compound, space group, case, functional, remark, result
Sn2GeSi11, Cm, "In substituting for Sn (site 1 of 2), 1 in 6", r2SCAN, -, substitutional energy 0.3 eV
Co8FeNi3 (10-10), P-31m, thickness t = 3.7 Å, optB88-vdW, -, workfunction 4.2 eV
Zr2Ta4C5Si, Pm, "neutral Ta vacancy (6-fold site), 24-atom cell", PBEsol, -, "near-Fermi-level density of states (DOS, window half-width ≈ 0.4 eV) 0.307 states/eV per atom"
NbTi2Mo2S10, Cm, "sheet, 1 layer", r2SCAN+D3(BJ), -, workfunction 6.2 eV
AgPt3 (11-20), R-3m, thickness t = 8.3 Å, PBEsol, -, "near-Fermi-level density of states (DOS, window half-width ≈ 0.2 eV) 1.537 states/eV per atom"
B2FeInO6, R-3, "Zn_In defect, substituted fraction x = 1/4", PBEsol, not the ground state, substitutional energy 1.7 eV
Ge3La2Rh4Zn, P-4m2, -, r2SCAN+SOC, -, "near-Fermi-level density of states (DOS, window half-width ≈ 0.4 eV) 0.579 states/eV per atom"
B2 PdAl, Pm-3m, "Hf substituting for Pd, 1 in 16", r2SCAN, -, lattice parameter a 3.073 angstrom; average distance from the dopant site to its 8 nearest neighbors 2.764 angstrom; ΔV/V (per-atom volumes) 2.129 %
Cd2Ga2La2Zn, Cm, -, r2SCAN, -, "near-Fermi-level density of states (DOS, window half-width ≈ 0.4 eV) 0.544 states/eV per atom; arithmetic mean of the Voigt and Reuss shear moduli 30.70 GPa; Young's modulus (Voigt–Reuss–Hill average) 79.02 GPa; La2Zn3Ga2–La2Cd3Ga2 mixing energy (C2/m endmembers as reference) -5.073 meV atom⁻¹; νH 0.287; longitudinal wave velocity of the polycrystalline aggregate 3.803 km/s"
HfFe5, F-43m, "Ni substituting for Fe (16-fold site), 1 in 20", PBEsol, -, "near-Fermi-level density of states (DOS, window half-width ≈ 0.4 eV) 0.996 states/eV per atom; near-EF spin polarization -22.76 %; total magnetic moment per cell 36.52 μ_B; maximum site-projected spin moment 2.822 μ_B"
Ni6Cu4AlGa, C2/m, -, HISS, -, "near-Fermi-level density of states (DOS, window half-width ≈ 0.4 eV) 0.239 states/eV per atom"
Ti2GaC MAX phase, P63/mmc, "Pt substituting for Ga, 1 in 8", HSE06, -, "near-Fermi-level density of states (DOS, window half-width ≈ 0.4 eV) 0.358 states/eV per atom"